DFT results

At the r²SCAN with HSE06 band edges level, BeSi on top of a-ZrO2 (remark: a learned potential made the glass; doubtful) shows a φ_Bp of 4.236 eV.